We ran PBE+D3(BJ) on CdSn5O6 in Cm (-0.75% uniaxial strain along [100]) and found that its theoretical minimum direct band gap is 1.306 eV.